We ran DFT (r2SCAN) on monoclinic Ni4In3Sn3 in P2/m, #10 ((1+1) SL) and found that its average distance from In to its 6 nearest neighbors is 2.729 angstrom and its average distance from Sn to its 6 nearest neighbors is 2.730 angstrom.